Simulation summary

compound & case & method & remark & result \\
\hline
bare Si0.5Ge0.5(100) slab with surface dimers buckled in a p(2 × 2) pattern & Si atom (in H2ISi; bonded to 2 H and I, and to Ge of the surface) of reacted SiH2I2 (split into H2ISi (on Ge and Si) and I (on Si)), surface coverage 0.82 nm⁻² & r2SCAN ΔSCF on r2SCAN+rVV10 geometries & its lab check passed, but had no case like this; one random arrangement of the alloy; other products may be lower & Si 2p3/2 XPS shift due to initial-state effects, measured from the substrate's own peak 1.08 eV \\
adsorbate-free cubic-phase TaN(100) with structural distortion & Si atom (bonded to N and 3 C; one of 2 alike) of intact adsorbed SiMe3(NHSiMe3), surface coverage 0.65 nm⁻² & r2SCAN ΔSCF on r2SCAN+rVV10 geometries & not checked against measurements; the thin slab distorts; the surface is metastable, as it has a lower form; the slab is probably too thin, so it may be 0.4 eV off; at best metastable, as a reacted form is lower & initial-state part of the Si 2p3/2 shift (relative to Si bonded to N and 3 C in gaseous SiMe3(NHSiMe3), after adding the adsorbate-free surface's work function) 1.59 eV \\
bare Si(100), with buckled dimers (p(2×2)) & surface Si atom (bonded to 3 Si, and to O of the adsorbate; 0.4 Å below the adsorbate-free surface's top heavy atom) beside intact adsorbed Cr(CO)6, coverage 0.85 per nm² & r2SCAN ΔSCF on r2SCAN+rVV10 geometries & its lab check passed, but had no case like this & Si 2p3/2 XPS shift due to initial-state effects, measured from the substrate's own peak 1.00 eV \\
ruthenium (0001) bearing a complete H adlayer in the fcc positions & Si atom (in C7H20NSi, which has no bond to the surface; bonded to 3 C and N) of reacted SiMe3(NEt2) (turned into C7H20NSi (with H from the slab, with no bond to the surface)), surface coverage 0.99 nm⁻² & r2SCAN ΔSCF on r2SCAN+rVV10 geometries & not checked against measurements; other products may be lower & initial-state part of the Si 2p3/2 shift (relative to Si bonded to N and 3 C in gaseous SiMe3(NEt2), after adding the adsorbate-free surface's work function) 3.27 eV \\
Mo(110) surface with a 1/2 ML (2×1) oxygen overlayer in threefold sites & Si atom (bonded to O and 3 C) of intact adsorbed SiMe3(OMe), surface coverage 0.89 nm⁻² & r2SCAN ΔSCF on r2SCAN+rVV10 geometries & not checked against measurements; at best metastable, as a reacted form is lower & initial-state part of the Si 2p3/2 shift (relative to Si bonded to O and 3 C in gaseous SiMe3(OMe), after adding the adsorbate-free surface's work function) 1.73 eV \\
clean β-Si3N4(0001) surface & Si atom (bonded to 4 Cl, and to N of the surface) of intact adsorbed SiCl4, surface coverage 0.67 nm⁻² & r2SCAN ΔSCF on r2SCAN+rVV10 geometries & its lab check passed, but had no case like this; the surface is metastable, as it has a lower form; at best metastable, as a reacted form is lower & Si 2p3/2 XPS shift due to initial-state effects, measured from the substrate's own peak 3.58 eV \\
bare NiAl(110) surface & Si atom (bonded to F and 3 C) of intact adsorbed SiMe3F, surface coverage 1.08 nm⁻² & r2SCAN ΔSCF on r2SCAN+rVV10 geometries & not checked against measurements & initial-state part of the Si 2p3/2 shift (relative to Si bonded to F and 3 C in gaseous SiMe3F, after adding the adsorbate-free surface's work function) 1.58 eV \\
O-terminated TiN(111) (1 ML of O on the sites of the next N layer, with H on one third of the O atoms) & Si atom (in C3H9Si; bonded to 3 C, and to O of the surface) of the adsorbed product of the step O-H* + SiMe3(NMe2) → O-SiMe3* + HNMe2, surface coverage 1.08 nm⁻² & r2SCAN ΔSCF on r2SCAN+rVV10 geometries & not checked against measurements; an idealized termination; the product may have lower forms & initial-state part of the Si 2p3/2 shift (relative to Si bonded to N and 3 C in gaseous SiMe3(NMe2), after adding the adsorbate-free surface's work function) 0.33 eV \\
clean Co(0001) surface & Si atom (bonded to 2 N and 2 C) of intact adsorbed SiMe2(NMe2)2, surface coverage 1.19 nm⁻² & r2SCAN ΔSCF on r2SCAN+rVV10 geometries & not checked against measurements & initial-state part of the Si 2p3/2 shift (relative to Si bonded to 2 N and 2 C in gaseous SiMe2(NMe2)2, after adding the adsorbate-free surface's work function) 2.69 eV \\
clean W(110) surface & Si atom (bonded to O and 3 C) of intact adsorbed SiMe3(OMe), surface coverage 0.88 nm⁻² & r2SCAN ΔSCF on r2SCAN+rVV10 geometries & not checked against measurements & initial-state part of the Si 2p3/2 shift (relative to Si bonded to O and 3 C in gaseous SiMe3(OMe), after adding the adsorbate-free surface's work function) 2.00 eV \\
bare Rh(111) & Si atom (bonded to O and 3 C) of intact adsorbed SiMe3(OMe), coverage 1.01 per nm² & r2SCAN ΔSCF on r2SCAN+rVV10 geometries & not checked against measurements & initial-state part of the Si 2p3/2 shift (relative to Si bonded to O and 3 C in gaseous SiMe3(OMe), after adding the adsorbate-free surface's work function) 1.66 eV \\